AlTaB (Cmcm, no. 63) | r²SCAN | distance between nearest boron atoms: 1.80 Å | shortest Ta–B distance: 2.41 Å | shortest Al–B distance: 2.47 Å